formula; space group; system; theory; result
Ca2MgRuO6 (calcium magnesium ruthenium oxide); P2_1/c; (001) face, top layer Ca2O2, then 2 O and, on the other side, top layer 2 O, then MgRu; r2SCAN meta-GGA; "average surface energy 1.27 J m-2; mean surface stress (fxx + fyy)/2 (tension positive) 1.1 N/m"
AgCuHgGeTe4(112) surface; I-4; top layer Te, then Te, Te, Te and AgCuHgGe and, on the other side, top layer AgCuHgGe, then Te; r2SCAN+rVV10; "average surface energy 0.46 J m-2; mean surface stress (fxx + fyy)/2 (tension positive) 0.4 N/m"
EuIrSi3; I4mm; (001) surface, ending in Ir over 2 Si and, on the other side, ending in Eu over Si; r2SCAN meta-GGA; "average surface energy 1.70 J m-2; mean surface stress (fxx + fyy)/2 (tension positive) 1.1 N/m"
La3NiSi3 (lanthanum nickel silicide); Imm2; (011) face, top layer La, then Si and Ni and, on the other side, top layer La, then La, Si and Si; r2SCAN meta-GGA; "average surface energy 1.34 J m-2; mean surface stress (fxx + fyy)/2 (tension positive) 1.3 N/m"
Y-Co-In compound Y8CoIn3; P6_3mc; (0001) face, top layer Y, then 3 Y and, on the other side, top layer 3 Y, then Y; r2SCAN meta-GGA; "average surface energy 1.25 J m-2; mean surface stress (fxx + fyy)/2 (tension positive) 1.2 N/m"
Gd5Fe2B6; R-3m; (01-12) surface, ending in Gd over GdB2 and, on the other side, ending in Fe over 2 B; r2SCAN meta-GGA; "average surface energy 1.62 J m-2; mean surface stress (fxx + fyy)/2 (tension positive) 1.4 N/m"
Co-åkermanite (Ca2CoSi2O7); -; (110) face, top layer SiO, then 2 O and, on the other side, top layer Ca, then 2 O; r2SCAN+U; "average surface energy 1.24 J m-2; filled surface-state position with respect to the VB maximum 0.17 eV; bulk CBM minus lowest unoccupied surface-state energy 0.97 eV; mean surface stress (fxx + fyy)/2 (tension positive) -0.2 N/m"
Ca-Pt-Zn compound Ca4PtZn3; Pmm2; (100) face, top layer Ca2PtZn, then Ca2Zn2 and, on the other side, top layer Ca2Zn2, then Ca2PtZn; r2SCAN meta-GGA; "average surface energy 0.77 J m-2; mean surface stress (fxx + fyy)/2 (tension positive) 0.3 N/m"
La3Ga5TaO14 (lanthanum gallium tantalum oxide); P321; (10-10) face, top layer 2 O, then O and, on the other side, top layer O, then Ga; r2SCAN meta-GGA; "average surface energy 0.89 J m-2; mean surface stress (fxx + fyy)/2 (tension positive) 1.4 N/m"
NbCrGe (niobium chromium germanide); P-62m; (0001) face, top layer Nb3Ge, then Cr3Ge2 and, on the other side, top layer Cr3Ge2, then Nb3Ge; r2SCAN meta-GGA; "average surface energy 2.17 J m-2; mean surface stress (fxx + fyy)/2 (tension positive) 1.4 N/m"
Mo2CoB2; Immm; (001) surface, ending in Mo over Mo and, on the other side, ending in CoB2 over Mo; r2SCAN meta-GGA; "average surface energy 3.75 J m-2; mean surface stress (fxx + fyy)/2 (tension positive) 3.5 N/m"
MnGa12; Im-3m; (110) surface, ending in Ga over Ga and, on the other side, ending in 4 Ga over MnGa2; r2SCAN meta-GGA; "average surface energy 0.76 J m-2; mean surface stress (fxx + fyy)/2 (tension positive) 1.1 N/m"
ScB4; P4/mbm; (111) surface, ending in 2 Sc over 2 B and, on the other side, ending in 2 B over 2 B, 2 B and B; r2SCAN meta-GGA; "average surface energy 1.86 J m-2; mean surface stress (fxx + fyy)/2 (tension positive) 1.1 N/m"
Hf-Rh-Zn-Ga compound HfRh4Zn2Ga; P4/mmm; (101) face, top layer half a plane of Zn, then Rh; r2SCAN meta-GGA; "average surface energy 2.31 J m-2; mean surface stress (fxx + fyy)/2 (tension positive) 1.7 N/m"
Ba-La-Rh compound BaLaRh4; F-43m; (110) face, top layer 2 Rh, then BaLaRh2 and, on the other side, top layer BaLaRh2, then 2 Rh; r2SCAN meta-GGA; "average surface energy 1.36 J m-2; mean surface stress (fxx + fyy)/2 (tension positive) 1.6 N/m"
Mg2SnSiAs4(101) surface; I-4; top layer half a plane of Mg, then As and Sn and, on the other side, top layer half a plane of Mg, then As and Mg; r2SCAN+rVV10; "average surface energy 1.02 J m-2; mean surface stress (fxx + fyy)/2 (tension positive) 0.9 N/m"
Sc-Ni-Sn compound ScNi4Sn; F-43m; (111) face, top layer Sn, then Ni and, on the other side, top layer 3 Ni, then Sc; r2SCAN meta-GGA; "average surface energy 1.65 J m-2; mean surface stress (fxx + fyy)/2 (tension positive) 1.2 N/m"
Ni2InSbO6(11-20) surface; R3; top layer O, then O and O and, on the other side, top layer O, then O, O and Ni2InSb; r2SCAN+U; "average surface energy 1.76 J m-2; filled surface-state position with respect to the VB maximum 1.14 eV; bulk CBM minus lowest unoccupied surface-state energy 0.26 eV; mean surface stress (fxx + fyy)/2 (tension positive) 1.4 N/m"
Cr3GeC(001) surface; Cmcm; top layer CrGe, then Cr and, on the other side, top layer Cr, then C; r2SCAN meta-GGA; "average surface energy 1.83 J m-2; mean surface stress (fxx + fyy)/2 (tension positive) 2.4 N/m"
YBCO (Ba2YCu3O7); -; (010) surface, ending in Ba2YO3 over Cu3O4 and, on the other side, ending in Cu3O4 over Ba2YO3; r2SCAN meta-GGA; "average surface energy 1.14 J m-2; mean surface stress (fxx + fyy)/2 (tension positive) 2.4 N/m"
BaSr3Bi2O; I4mm; (101) surface, ending in half a plane of SrO over Sr and, on the other side, ending in half a plane of SrO over Ba; r2SCAN+rVV10; "average surface energy 0.80 J m-2; mean surface stress (fxx + fyy)/2 (tension positive) 0.3 N/m"
Ca4Nb2O9 (calcium niobium oxide); P2_1/c; (001) face, top layer half a plane of Ca, then O; r2SCAN meta-GGA; "average surface energy 1.21 J m-2; bulk CBM minus lowest unoccupied surface-state energy 0.74 eV; mean surface stress (fxx + fyy)/2 (tension positive) -0.2 N/m"
V-Mo-Mn compound V6MoMn; P4/mmm; (001) face, top layer VMo, then 2 V and, on the other side, top layer 2 V, then VMn; r2SCAN meta-GGA; "average surface energy 2.72 J m-2; mean surface stress (fxx + fyy)/2 (tension positive) 2.4 N/m"
Sr2CoTaO6; Fm-3m; (100) surface, ending in Sr2O2 over CoTaO4 and, on the other side, ending in CoTaO4 over Sr2O2; r2SCAN+U; "average surface energy 1.44 J m-2; filled surface-state position with respect to the VB maximum 0.83 eV; bulk CBM minus lowest unoccupied surface-state energy 0.27 eV; mean surface stress (fxx + fyy)/2 (tension positive) 2.4 N/m"